| Crystal | Space group | System | Method | Result |
|---|---|---|---|---|
| Ca2MgZnAs2Cl2 | P3m1 | - | DFT-r2SCAN | volume 24.9 Å³/atom |
| ZnGa2TiO6 | P6_3mc | - | DFT-r2SCAN | density 5.46 g/cm^3; decomposition energy (negative if stable) 30 meV atom⁻¹; crystal binding energy relative to isolated atoms 5.26 eV/atom |
| orthorhombic CoSe2 | Pnnm | (010) surface | DFT-r2SCAN | specific surface energy 0.55 J/m² |
| In2AlAsP2 | R-3m | - | r2SCAN+rVV10 | density 4.42 g/cm^3; decomposition energy (negative if stable) 116 meV atom⁻¹; crystal binding energy relative to isolated atoms 3.56 eV/atom; D(EF) 0.10 per eV per atom |